HSE06 predicts that a C vacancy near the interface of SiO2 on 4H-SiC(11-20) (5.3 Å into the 4H-SiC from interface 2, at a site bonded to 4 Si) (remark: one site in one model; a metastable level; this method missed its lab check) has a vertical (0 → -1) level relative to the valence band maximum of 4H-SiC of 3.34 eV, a Franck-Condon relaxation energy in charge state -1 after the vertical transition from 0 of 0.53 eV, a vertical (-1 → 0) level relative to the valence band maximum of 4H-SiC of 2.22 eV, a Franck-Condon relaxation energy in charge state 0 after the vertical transition from -1 of 0.60 eV and a ΔQ (0/-1) of 2.2 amu^½ Å.
LAK on r2SCAN geometries predicts that an O atom (bonded to 1 Ga and 3 Zn; 3.67 Å from the defect) at an O vacancy (charge +2; the missing O was bonded to 1 In, 1 Ga and 1 Zn; nearest metals Ga at 1.9 Å, In at 2.1 Å, Zn at 2.3 Å, Zn at 3.2 Å and Zn at 3.3 Å) in amorphous oxide with a metal composition of In:Ga:Zn = 1:1:4 (remark: such values missed their lab check; a learned potential made the glass; includes a lasting rearrangement of the glass; the sign means little, as η is near 1) has a NQCC C_Q for ¹⁷O of -2.22 MHz.
ωB97X-D3(BJ) predicts that gaseous GeMe2Et (name: ethyldimethylgermanium) has a shortest distance from the central germanium atom to a ligand carbon atom of 1.965 Å, a longest Ge–C distance from the central atom to a ligand of 1.970 Å and a C-Ge-C bond angle of 109 °.
PBE0-D3(BJ)//ωB97X-D3(BJ) predicts that SnH3(NH2) → SnH3 + NH2 (gas phase) (remark: not checked against measurements) has a BDE(0 K) of 3.02 eV.
rev-vdW-DF2 predicts that C2H2 on the mixed nickel/silicon-terminated NiSi (111) surface has a minimum adsorbate–surface C–Si distance of 1.87 Å, a minimum adsorbate–surface C–Ni distance of 2.14 Å, an intramolecular C–H bond length of the adsorbed species of 1.10 Å and a d(C–C) in the adsorbate of 1.40 Å.
transition-state theory on rev-vdW-DF2//r2SCAN+rVV10 (no better than guessing on published processes) gives the initial uptake of HfCl4 after the inhibitor butylamine (100 Pa; a full layer wherever it stays) on bare Ru(0001) versus amorphous HfO2 with 6.7 OH per nm² (precursor at 10 Pa) (remark: this method missed its lab check on sticking probabilities; first steps on ideal surfaces, not a film's selectivity; one patch of a glass that a learned potential made; this approach missed its lab check on selectivity; uptake on Ru(0001) may be too high) a log10 of the relative uptake rate on Ru(0001) versus HfO2 at 150 °C of 0.0.
optB88-vdW//rev-vdW-DF2 predicts that SiCl2N(CH3)2* → SiClN(CH3)2* + Cl* on the Si-terminated NbSi2(10-12) surface (remark: not checked against measurements) has a reaction energy with each species adsorbed separately of -0.23 eV.
transition-state theory on rev-vdW-DF2//r2SCAN+rVV10 predicts that the reaction [C4H9S]* + Ru(EtCp)(NC4H4) → EtCp* + [C4H9S]Ru(NC4H4) (Ru(EtCp)(NC4H4) = (ethylcyclopentadienyl)(pyrrolyl)ruthenium) at a full inhibitor layer of butanethiol (bound by BuSH → C4H9S* + ½ H2; 5.7 per nm²) on bare Ru(0001) (1.57 nm² cell, gas at 10 Pa) (remark: not checked against measurements; a structure isn't fully relaxed; an inhibitor lifts off the surface, over an unknown barrier; from a constrained structure, not a true saddle; its electronic state is in doubt; with estimated vibrations) has a log10(k/s⁻¹) from the adsorbed state at 250 °C of -45.8.
r2SCAN-D4//ωB97X-D3(BJ) predicts that the pre-reaction complex of the gas-phase reaction SiCl3(CH2CH2CH3) + Si(NH2)(OSiH3)3 → Si(OSiH3)3(NHSiCl2(CH2CH2CH3)) + HCl (singlet; second reactant: a molecular model of an amino group on oxide; surface modeled: silicon oxynitride) (remark: not checked against measurements) has an enthalpy minus the summed enthalpies of the isolated reactants, all at 298 K of -21.6 kJ/mol.
r2SCAN+rVV10//rev-vdW-DF2 gives an adlayer of CHC on Sc/Si-terminated ScSi(010) (axes c < a < b) (1.16 nm² cell) (remark: not checked against measurements) an integral formation energy per adsorbate at 6.9 nm⁻², CH4(g)/H2(g) references of 3.75 eV.
PBE0-D3(BJ)//ωB97X-D3(BJ) gives the reaction NbO2Cl(g) + e⁻ → NbOCl(g) + O⁻(g) (remark: not checked against measurements) a thermochemical onset at 0 K of 5.15 eV.
rev-vdW-DF2 predicts that ferromagnetic Ni(100) with one Ni atom at a depth of 3.4 Å replaced by Al (remark: this method missed its lab check on pure metals) has an Al-for-Ni substitutional energy E_subst (reference states: pure solid Al, pure ferromagnetic solid Ni) of -1.57 eV and an E_segr from a like site at 5.2 Å depth to this site (negative if exothermic) of 0.03 eV.
ωB97X-D3(BJ) gives the pre-reactive complex for the protonolysis reaction MoCl5 + H2O2 → Mo(OOH)Cl4 + HCl in the gas phase (spin multiplicity 2) a distance between the H and Cl atoms that become bonded in the reaction of 2.26 Å and a Mayer bond order of the new H–Cl bond made by the reaction of 0.07.
B2GP-PLYP-D3(BJ)//ωB97X-D3(BJ) gives the gas-phase electron-impact dissociative ionization Cr(PF3)3 + e⁻ → PF3⁺ + Cr(PF3)2 + 2e⁻ (remark: not checked against measurements; a ground state's spin is unsure; spin-contaminated) a thermochemical onset at 0 K of 12.47 eV.
r2SCAN+rVV10//rev-vdW-DF2 gives CH3CHC(O)CHCHCHC(ads) → CH3CHC(O)CCHCHC(ads) + H(ads) on the Ir(111) surface (remark: the same calculation in rev-vdW-DF2 missed its lab check) a barrier height from the adsorbed reactant to the transition state of 0.90 eV.
r2SCAN+rVV10 predicts that the removal of one surface atom as H2O(g) on hydroxylated (111) surface of bixbyite Y2O3 with 3.1 bridging OH groups per nm², following adsorption of 3.1 HF per nm² (1.94 nm² supercell) (remark: not checked against measurements; a rebuilt layer, which a real surface needn't reach; an upper bound) has a removal energy at the easiest site found, with any ligands taken from the surface of 1.66 eV.